Calculated properties

formula & space group & case & observed & functional & remark & surface energy [J m-2] \\
\hline
3C-carborundum(111) slab & - & - & SiC (phase not stated): mean surface energy 2.8 J/m² (ceramic) & r2SCAN & may be polar & 4.25 \\
YWSbO6(013) slab & P2/c & - & - & r2SCAN & perhaps lowered by a distortion & 0.73 \\
Tl4SiCS6(11-1) slab & P-1 & - & - & r2SCAN+rVV10 & - & 0.27 \\
Ba4Al5SiAsO12 & I-4 & (112) surface & - & r2SCAN & may be polar & 1.16 \\
actinium triiodide(12-30) slab & P6_3/m & - & - & r2SCAN & - & 0.10 \\
Al6ON5Cl(310) slab & Cc & - & - & r2SCAN+rVV10 & may be polar & 1.74 \\
RbZnH2(101) slab & P4/mbm & - & - & r2SCAN+rVV10 & perhaps lowered by a distortion & 0.06 \\
La3Cu2Sb4(211) slab & I-42d & - & - & r2SCAN & - & 0.87 \\
BiGeTaO6(10-10) slab & P312 & - & - & r2SCAN & - & 0.94 \\
Ba2Ca3Si2N6(111) slab & C2/c & - & - & r2SCAN & - & 1.05 \\
TlMg24Cd7PS31 & R3m & (11-20) surface & - & r2SCAN & - & 0.63 \\
NaSbSe2(111) slab & C2/c & - & - & r2SCAN+rVV10 & - & 0.35 \\
full-Heusler Co2FeSi(211) slab & - & - & - & r2SCAN & - & 2.66 \\
Ti2Au(103) slab & I4/mmm & - & - & r2SCAN & - & 1.79 \\
LiSi6N4(001) slab & P1 & - & - & r2SCAN & may be polar & 1.69 \\
Ti4Os2O & Fd-3m & (211) surface & - & r2SCAN & - & 2.39 \\